Calculated properties

- S (space group P3121): PET-OMat-S (machine-learned potential) bulk elastic modulus 6 GPa [measured: S (Fddd): bulk modulus 7.8 GPa (298 K)]